First-principles data

Compound & Space group & Theory & Calculated direct band gap [eV] \\
\hline
ZrBr2 & P63/mmc & hybrid DFT (HSE06) & 1.86 \\